Calculated properties

When ZrCl4⁻ formation by DEA to ZrCl4·THF with loss of THF in the gas phase (thf: tetrahydrofuran) is calculated with PBE0-D3(BJ)//ωB97X-D3(BJ) (remark: not checked against measurements), the thermochemical onset at 0 K is -0.70 eV.

When the gas-phase DEA reaction MoClBr4 + e⁻ → MoBr4⁻ + Cl is calculated with PBE0-D3(BJ)//ωB97X-D3(BJ) (remark: not checked against measurements), the thermochemical onset at 0 K is -0.96 eV.

When dissociative ionization of gaseous CHFClBr into CHFCl + Br⁺ + 2 e⁻ by electron impact is calculated with ωB97M-V//ωB97X-D3(BJ), the thermochemical onset at 0 K is 14.41 eV.

We ran PBE0-D3(BJ)//ωB97X-D3(BJ) on the gas-phase dissociative ionization e⁻ + Te(tBu) → Te⁺ + tBu + 2 e⁻ (remark: not checked against measurements) and found that its thermochemical onset at 0 K is 10.94 eV.

When the gas-phase dissociative ionization e⁻ + MgMeCl → MgMe⁺ + Cl + 2 e⁻ is calculated with PBE0-D3(BJ)//ωB97X-D3(BJ) (remark: not checked against measurements), the thermochemical onset at 0 K is 11.46 eV.

When the gas-phase dissociative ionization e⁻ + Si(vinyl)F2 → Si(vinyl)F⁺ + F + 2 e⁻ is calculated with ωB97M-V//ωB97X-D3(BJ) (remark: not checked against measurements), the thermochemical onset at 0 K is 13.62 eV.

We ran B2GP-PLYP-D3(BJ)//ωB97X-D3(BJ) on the gas-phase dissociative ionization e⁻ + Co(CO)2(NO)(NCMe) → Co(CO)(NO)(NCMe) + CO⁺ + 2 e⁻ (NCMe: acetonitrile) (remark: not checked against measurements) and found that its thermochemical onset at 0 K is 15.34 eV.

We ran ωB97M-V//ωB97X-D3(BJ) on the gas-phase dissociative ionization e⁻ + MnH(CO) → Mn(CO) + H⁺ + 2 e⁻ (remark: not checked against measurements; a ligand is only loosely held, with no true bond) and found that its thermochemical onset at 0 K is 15.59 eV.

We ran B2GP-PLYP-D3(BJ)//ωB97X-D3(BJ) on the gas-phase dissociative ionization e⁻ + SeMe(iPr) → Se(iPr) + CH3⁺ + 2 e⁻ (remark: not checked against measurements) and found that its thermochemical onset at 0 K is 12.34 eV.

We ran B2GP-PLYP-D3(BJ)//ωB97X-D3(BJ) on the gas-phase dissociative electron attachment e⁻ + Y(iPr-fmd)2 → Y(iPr-fmd) + iPr-fmd⁻ (iPr-fmd: N,N'-diisopropylformamidinato) (remark: not checked against measurements) and found that its thermochemical onset at 0 K is 2.84 eV.

When electron-impact ion-pair formation from gas-phase RhOBr giving RhBr⁺ and O⁻ is calculated with B2GP-PLYP-D3(BJ)//ωB97X-D3(BJ) (remark: not checked against measurements), the thermochemical onset at 0 K is 11.40 eV.

We ran PBE0-D3(BJ)//ωB97X-D3(BJ) on the gas-phase dissociative electron attachment e⁻ + GeH2MeCl → GeHMeCl⁻ + H (remark: not checked against measurements) and found that its thermochemical onset at 0 K is 1.35 eV.

We ran PBE0-D3(BJ)//ωB97X-D3(BJ) on the gas-phase ion-pair formation e⁻ + InBr3(SMe2) → InBr3⁻ + Me2S⁺ + e⁻ (remark: not checked against measurements) and found that its thermochemical onset at 0 K is 7.12 eV.

When dissociative ionization of gaseous SO2Br2 by electron impact to give rearranged SO2Br⁺, neutral Br and 2 outgoing electrons is calculated with PBE0-D3(BJ)//ωB97X-D3(BJ) (remark: not checked against measurements), the thermochemical onset at 0 K is 11.84 eV.

When the reaction Si3H8(g) + e⁻ → Si2H5(g) + SiH3⁻(g) is calculated with PBE0-D3(BJ)//ωB97X-D3(BJ) (remark: not checked against measurements), the thermochemical onset at 0 K is 1.80 eV.

We ran B2GP-PLYP-D3(BJ)//ωB97X-D3(BJ) on dissociative attachment (e + TeBr → Te⁻ + Br, gas phase) (remark: not checked against measurements) and found that its thermochemical onset at 0 K is 0.34 eV.

When the gas-phase dissociative electron attachment e⁻ + PH2(OH) → PH(OH)⁻ + H is calculated with r²SCAN-D4//ωB97X-D3(BJ) (remark: not checked against measurements), the thermochemical onset at 0 K is 2.51 eV.

We ran PBE0-D3(BJ)//ωB97X-D3(BJ) on the gas-phase dissociative ionization e⁻ + guan → (CH3)2NC(N)NCH(CH3)2⁺ (rearranged) + iPr + 2 e⁻ (parent molecule: the neutral radical of the N,N'-diisopropyl-2-dimethylamidoguanidinato ligand) (remark: not checked against measurements) and found that its thermochemical onset at 0 K is 7.86 eV.

When the gas-phase dissociative electron attachment e⁻ + Si(NH2)(OMe) → Si(OMe) + NH2⁻ is calculated with ωB97M-V//ωB97X-D3(BJ) (remark: not checked against measurements), the thermochemical onset at 0 K is 3.85 eV.

We ran r²SCAN-D4//ωB97X-D3(BJ) on the gas-phase dissociative electron attachment e⁻ + TiCl(NMe2)2 → TiCl(NMe2)⁻ + NMe2 (remark: not checked against measurements; a ground state's spin is unsure) and found that its thermochemical onset at 0 K is 2.90 eV.

We ran PBE0-D3(BJ)//ωB97X-D3(BJ) on gas-phase dissociative attachment (e + AlH2(SiH3) → SiH3 + AlH2⁻) (remark: not checked against measurements) and found that its thermochemical onset at 0 K is 1.87 eV.

When the gas-phase dissociative ionization e⁻ + SnCl2(OMe2) → SnCl(OMe2)⁺ + Cl + 2 e⁻ is calculated with PBE0-D3(BJ)//ωB97X-D3(BJ) (remark: not checked against measurements), the thermochemical onset at 0 K is 10.15 eV.

We ran B2GP-PLYP-D3(BJ)//ωB97X-D3(BJ) on the gas-phase dissociative electron attachment e⁻ + BMe3 → BMe2⁻ + CH3 (remark: not checked against measurements) and found that its thermochemical onset at 0 K is 4.36 eV.

When the gas-phase dissociative electron attachment e⁻ + CrO2HEt → CrO2Et⁻ (rearranged) + H is calculated with ωB97M-V//ωB97X-D3(BJ) (remark: not checked against measurements; unsure, as CCSD(T) disagrees; the double hybrid and the other functionals disagree), the thermochemical onset at 0 K is -0.44 eV.